Computed values

At the DFT-PBEsol level, monoclinic As₅In₁₀N₂PSb₂ [Pm] shows a cell volume per atom of 26.3 Å3/atom. At the DFT-r2SCAN level, Zr substituting for Hf in Hf2NbPd9 [P4/mmm] (1 in 4) shows a DOS within ~0.4 eV of E_F of 0.761 states/eV per atom. According to AM05, the hexagonal BaCuSi (112̄0) surface [P6̄m2] (film 10.3 angstroms in thickness) (remark: doubtful: it includes the strain energy of another functional's geometry) has a γ_surf of 0.88 J m⁻². At the DFT-HSE06 level, a Ta_Hf center in L21 HfNi₂Sn (site fraction 1/8) shows a DOS within ~0.4 eV of E_F of 0.294 states/eV per atom. At the DFT-PBEsol level, the rhombohedral CoCu (112̄0) surface [R3̄m] (film 5.0 angstroms in thickness) (remark: doubtful) shows a spin polarization around the Fermi energy of -53.51 %. At the DFT-r2SCAN level, a film with its surfaces parallel to the (100) planes of LaOSn (≈10-Å-thick layer, indices in the ordered crystal's lattice basis) (remark: doubtful) shows a DOS within ~0.2 eV of E_F of 0.226 states/eV per atom. According to r2SCAN-L, rhombohedral CoNiPt₂ [R3̄m] has a DOS within ~0.2 eV of E_F of 1.134 states/eV per atom, a mean Fermi speed of 3.439 10⁵ m/s, a spin polarization around the Fermi energy of -67.07 % and a highest spin moment of any atom of 1.958 μ_B. According to DFT-HSE06, the hexagonal BaInPt₂ (101̄0) surface [P6₃/mmc] (film 8.0 angstroms in thickness) (remark: doubtful: it includes the strain energy of another functional's geometry) has a γ_surf of 1.13 J m⁻². At the DFT-r2SCAN level, triclinic P₂S₃SnY₆ [P1̄] shows a length of lattice vector a of 4.023 Å, a length of lattice vector b of 8.105 Å and a c-axis length of 9.032 Å. At the r2SCAN+rVV10 level, a W_V[0] center (site 2 of 3) in tetragonal V₅W₁₁ [P4/mmm] (supercell of 32 atoms) shows a DOS within ~0.4 eV of E_F of 0.445 states/eV per atom. According to DFT-r2SCAN, the (10-11) surface of YAlSi2 [P-3m1] (6.7 Å film) has a DOS within ~0.2 eV of E_F of 0.556 states/eV per atom. According to DFT-r2SCAN, tetragonal FeScZr₂ [P4mm] has a length of lattice vector a of 3.179 Å and a c-axis length of 7.746 Å. According to DFT-HSE06, the monoclinic Ag₂CdGeSe₃Te (010) surface [Cm] (film 4.2 angstroms in thickness) has an avg. NN distance r_NN of 2.411 Å, a vertical distance between the film's topmost and bottommost nuclei of 4.140 Å and a minimum distance between any two atoms of 2.259 Å. At the DFT (LDA) level, a Sb_Se center in a sheet of Nb₂S₄Se₂W (site fraction 1/8) shows a DOS within ~0.4 eV of E_F of 0.527 states/eV per atom. According to DFT-PBEsol, a Pᵢ[0] center in orthorhombic KNa₂P [Pmmn] (supercell of 32 atoms) (remark: doubtful: the moment doesn't fit the electron count, so bands are partly filled on this k-mesh) has a calculated E_gap (HOMO-LUMO) of 0.000 eV. At the r2SCAN-L level, the rhombohedral Ir₂PtSc₄ (101̄1) surface [R3̄m] (film 11.5 angstroms in thickness) (remark: doubtful: it includes the strain energy of another functional's geometry) shows a γ_surf of 1.66 J m⁻².